Computed values

Cu4B4TeSe7 (space group P1, No. 1)
functional: DFT (r2SCAN)
shear modulus: 54 GPa
Young's modulus: 135 GPa

AlTiB2O6 (space group C2/c)
functional: r2SCAN+U
shear modulus: 164 GPa
Young's modulus: 397 GPa

InZr2TaO8 (space group P-1)
functional: DFT (r2SCAN)
shear modulus: 106 GPa
Young's modulus: 274 GPa

Co2Fe3Se13 (space group P21/m, No. 11)
functional: DFT (r2SCAN)
shear modulus: 41 GPa
Young's modulus: 99 GPa

ZnB12C2 (space group Imma, No. 74)
functional: DFT (r2SCAN)
shear modulus: 189 GPa
Young's modulus: 448 GPa

MgSiF6 (space group R-3)
functional: DFT (r2SCAN)
shear modulus: 45 GPa
Young's modulus: 92 GPa

Na3YBr6 (space group P21/c, No. 14)
functional: DFT (r2SCAN)
shear modulus: 9 GPa
Young's modulus: 23 GPa

CaPt2Be2 (space group I4/mmm)
functional: DFT (r2SCAN)
shear modulus: 64.4 GPa
Young's modulus: 157 GPa